dried a-SiO2 slab with a free OH coverage of 1.4 nm⁻² and strained Si exposed at the surface, C atom (bonded to 3 H and S) of intact adsorbed MeSH, surface coverage 0.69 nm⁻² by r2SCAN ΔSCF on r2SCAN+rVV10 geometries (remark: not checked against measurements; one small patch, and a learned potential made the glass; the surface is metastable, as it has a lower form) => core-level C 1s binding-energy shift (relative to C bonded to 3 H and S in gaseous MeSH) 0.61 eV, initial-state part of the C 1s shift (relative to C bonded to 3 H and S in gaseous MeSH) 1.51 eV, final-state (screening) part of the C 1s shift (relative to C bonded to 3 H and S in gaseous MeSH) -0.90 eV
gas-phase ligand exchange Ir(MeCp)(chd) + AlCl3 → Ir(chd)Cl + Al(MeCp)Cl2, chd: 1,3-cyclohexadiene by transition-state theory with Eckart tunneling on r2SCAN-D4//ωB97X-D3(BJ) (remark: not checked against measurements; in ωB97M-V at 300 °C it's limited by the products' separation, so only an upper bound) => log₁₀[k_∞(100 °C)/(cm³ molec⁻¹ s⁻¹)] -27.1, log₁₀[k_∞(200 °C)/(cm³ molec⁻¹ s⁻¹)] -23.1, log₁₀[k_∞(300 °C)/(cm³ molec⁻¹ s⁻¹)] -20.4, log₁₀[k_∞(400 °C)/(cm³ molec⁻¹ s⁻¹)] -18.6
hydroxyl-terminated monoclinic HfO2(-111) with 2.3 terminal and 2.3 bridged OH per nm², band of the symmetric C-H stretch of CH3 bonded to C (one mode per cell) at the reacting site after the step O-H* + ZnEt2 → O-ZnEt* + C2H6, cell area 1.3 nm² by r2SCAN+rVV10 (remark: the product may have lower forms) => average interatomic distance in the bonds that stretch 1.098 Å, Cartesian interatomic force constant along the bond 28.5 eV/Å²
Al1 Pt1 [P2_13], free-standing (111) slab, 0.84 nm thick,, Pt-terminated upper face with the next Al layer 0.87 Å below the cut, dissimilar lower face, 12 atomic layers by DFT (r2SCAN) => relaxed d_1,2 (top layer = 1) 0.597 Å, relaxed d_2,3 (top layer = 1) 0.826 Å, relaxed d_3,4 (top layer = 1) 0.962 Å
(110)-stacked superlattice of MgO and CaO, both in the sodium chloride structure, 3 and 1 cation planes in turn, stress-free, space group Pmmm by r2SCAN+rVV10 (remark: not checked against measurements) => mean bond distance around Mg 2.153 Å, length of the shortest bond to any magnesium atom 2.071 Å, Mg effective coordination number 5.9, maximum Mg displacement from the ideal position 0.07 Å, mean bond distance around Ca 2.249 Å, length of the shortest bond to any calcium atom 2.204 Å
Ni adatom on Ni(1 ML)/Co(0001), pseudomorphic by transition-state theory on RPBE (remark: not checked against measurements; the added element's arrangement is assumed) => per-path rate constant for hopping in the lowest-barrier direction at 25 °C 6.1e+10 s⁻¹
aqueous-phase reaction of F⁻ with Si(SiH3)2(OH)-SiH3 (Si cluster model) that breaks the Si-Si bond, 4 additional explicit H₂O, etchant at 1 mol L⁻¹, alternative pathway (associative) rather than the lowest found by ωB97M-V/C-PCM//B3LYP-D4 (remark: this method missed its lab check) => ΔG‡ at 25 °C (maximum rise in G from the reactants or any prior minimum) 63.5 kJ/mol
Rh3 W1 [P6_3/mmc], (10-11)-oriented single crystal, current direction [-12-10], completely diffuse boundary scattering at the surfaces by r2SCAN + a Boltzmann size-effect model (remark: not checked against measurements; its bulk resistivity comes from a calculation that missed its lab check) => square-wire resistivity at 295 K and 5 nm linewidth 46.8 μΩ cm, square-wire resistivity at 295 K and 10 nm linewidth 35.0 μΩ cm, square-wire resistivity at 295 K and 20 nm linewidth 28.9 μΩ cm